DFT results

At the DFT (LDA) level, Ti<sub>2</sub>ZrTaO<sub>8</sub> (P422) shows a N(E) within ~0.4 eV of E<sub>F</sub> of 0.476 states/eV per atom, an electron spin polarization in an energy window around E<sub>F</sub> of 47.06 % and a largest local spin magnetic moment μ<sub>spin</sub> of 0.386 μ_B.